DFT results

Bi₂NdO₄Br (P4/mmm) by DFT (r2SCAN) -> enthalpy of formation -2.12 eV per atom
ZrBaAg₂S₄ (I4̄2m) by hybrid DFT (HSE06) -> computed Eg (direct) 2.03 eV
Hf₂KSe₆ (Immm) by DFT (r2SCAN) -> total magnetic moment per atom 0.00 μB/atom
CrHgSiF₆ (P4/m) by r²SCAN+U -> total magnetic moment per atom 0.00 μB/atom
B2 TlMg (Pm3̄m) by DFT (r2SCAN) -> total magnetic moment per atom 0.00 μB/atom
GaMn₃B (Pm3̄m), double counting: fixed, kelvin: 600 by PBEsol+DMFT at 600 K with a fixed double counting -> magnetic-ion share of the DMFT DOS at the gap edge where that share is smaller (0 if gapless or if a wide band sets the gap) 0.0 %
KCs₄F₅ (R3̄m) by DFT (PBEsol) -> isochoric thermal pressure coefficient γV at 300 K calculated with PBEsol 3.13 MPa/K
Co₂NiNa₂S₄ (C2/m) by r²SCAN+rVV10 -> enthalpy of formation -0.64 eV per atom